First-principles data

When trigonal PtKO6I (space group P312) is calculated with r2SCAN, the static dielectric constant ε0 is 7.
We ran r2SCAN on AlGa2PAs2 (space group I-4m2) and found that its static dielectric constant ε0 is 12.
When trigonal SnLiRbCl6 (space group P312) is calculated with PBEsol, the static dielectric constant ε0 is 6.
When cubic Li6SbO5I (space group F-43m) is calculated with r2SCAN, the static dielectric constant ε0 is 9.
We ran PBEsol on orthorhombic Ag2BrCl (space group Cmmm) (keeping the Na2BrCl lattice) (remark: doubtful) and found that its static dielectric constant ε0 is 12.
When RbAuS2 (space group Pmmm) is calculated with PBEsol (remark: doubtful), the static dielectric constant ε0 is 9.
When YBiO2I2 (space group P4mm) is calculated with LDA, the static dielectric constant ε0 is 21.
When orthorhombic Al3Ir3Zr2HfMg3 (space group Imm2) is calculated with PBEsol, the static dielectric constant ε0 is 37.